DFT results

1. diamond cubic Si in Fd-3m, interstitial Sc, charge +1, spin 1, about C3v symmetry, nucleus: Si with 4 Si at 2.35 to 2.36 Å, 4.53 Å from the atom with the most spin, mean of 6 alike: DD-PBE0 on HSE06 geometries (remark: the ground state is unsure; the isotropic part lacks core polarization) ²⁹Si Fermi contact term -13.2 MHz, ²⁹Si anisotropic hyperfine parameter b (with A∥ = a + 2b) -0.15 MHz